First-principles data

Tl [Im-3m], (111) face, 5.7 Å thick film
functional: RPBE
remark: doubtful: it includes the strain energy of another functional's geometry
surface energy: 0.16 J/m2
expt.: Tl (phase not stated): mean surface energy 0.56 J/m² (553 K)

AlAs₅Ga₄ [Imm2], (100) face, 8.1 Å thick film
functional: PBEsol
surface energy: 0.72 J/m2

TiRhCoAl [P4mm], (110) surface, 8.5 Å film
functional: PET-OMat-S (machine-learned potential)
surface energy: 1.71 J/m2

rock-salt ZrN [Fm-3m], (001) surface, 11.4 Å film
functional: PW91
remark: doubtful: it includes the strain energy of another functional's geometry
surface energy: 1.36 J/m2

zinc-blende SZn, (110) face, 13.3 Å thick film
functional: PET-MAD-S 1.6 (machine-learned potential)
surface energy: 0.54 J/m2

K4SeTe [R-3m], (11-20) surface, 11.1 Å film
functional: PBEsol+D3(BJ)
remark: doubtful: it includes the strain energy of another functional's geometry
surface energy: 0.37 J/m2

alpha-quartz O₂Si, (0001) face, 9.1 Å thick film
functional: PBE
surface energy: 2.18 J/m2
expt.: O2Si (quartz, P3121): mean surface energy 0.78 J/m² (powder)

MgPb [Pmma], (100) surface, 13.3 Å film
functional: r2SCAN+rVV10
remark: doubtful: it includes the strain energy of another functional's geometry
surface energy: 0.50 J/m2

NaCl-type SnTe, (110) face, 11.3 Å thick film
functional: LDA
remark: doubtful: it includes the strain energy of another functional's geometry
surface energy: 0.53 J/m2

NiAl3 [R-3m], (11-20) surface, 5.6 Å film
functional: vdW-DF-cx
remark: doubtful: it includes the strain energy of another functional's geometry
surface energy: 1.56 J/m2

L12 Ni₃Pt, (111) face, 4.2 Å thick film
functional: PW91
remark: doubtful: it includes the strain energy of another functional's geometry
surface energy: 2.10 J/m2

Co₂Ga₃Ir [P4/mmm], (110) face, 6.2 Å thick film
functional: PBEsol
surface energy: 1.66 J/m2